First-principles data

r²SCAN+rVV10 gives La2RhSe (R-3m) a nearest neighbours (La–Rh) of 2.91 Å and a nearest neighbours (La–Se) of 3.13 Å.
r²SCAN+rVV10 predicts that C2H8CuMoN2O4 (P2_1/c) has a nearest neighbours (N–H) of 1.02 Å, a nearest neighbours (H–C) of 1.09 Å, a nearest neighbours (Mo–O) of 1.75 Å and a nearest neighbours (Cu–O) of 1.94 Å.
DFT (r2SCAN) predicts that Mg3Pd2Al9 (Immm) has a nearest neighbours (Pd–Al) of 2.59 Å, a nearest neighbours (Al–Al) of 2.61 Å, a nearest neighbours (Mg–Pd) of 2.90 Å and a nearest neighbours (Mg–Al) of 2.93 Å.
DFT (r2SCAN) gives KIrIn3 (Pm-3m) a nearest neighbours (Ir–In) of 2.60 Å and a nearest neighbours (K–In) of 3.68 Å.
r²SCAN+rVV10 gives C12H8Cl2N2O5 (P-1) a nearest neighbours (C–Cl) of 1.73 Å.
DFT (r2SCAN) gives Ca3CuGa3 (C2/m) a nearest neighbours (Cu–Ga) of 2.48 Å, a nearest neighbours (Ga–Ga) of 2.57 Å and a nearest neighbours (Ca–Ga) of 3.09 Å.
DFT (r2SCAN) predicts that ZrCoSn (Pnma) has a nearest neighbours (Co–Sn) of 2.54 Å and a nearest neighbours (Zr–Co) of 2.68 Å.
DFT (r2SCAN) predicts that CaY5 (P4/mmm) has a nearest neighbours (Y–Y) of 3.52 Å and a nearest neighbours (Ca–Ca) of 3.72 Å.